{"formula": "FeVO4·H2O", "sg": "P-1", "xc": "DFT (PBE)", "ΔH_f [eV/atom]": -1.59}